{"formula": "InGaZnO4 quenched into the amorphous state at 270 K ps⁻¹", "case": "O atom (bonded to 1 In, 1 Ga and 2 Zn; 3.64 Å from the defect) at an O vacancy holding two H (charge +2; as one H on metal and a hydroxyl; the missing O was bonded to 1 In, 1 Ga and 2 Zn; nearest metals Ga at 1.8 Å, Zn at 2.1 Å, In at 2.3 Å, Zn at 2.5 Å and Zn at 3.3 Å)", "xc": "HSE06 on r2SCAN geometries", "remark": "such values missed their lab check; a learned potential made the glass", "C_Q (e²qQ/h) of ¹⁷O [MHz]": 4.07}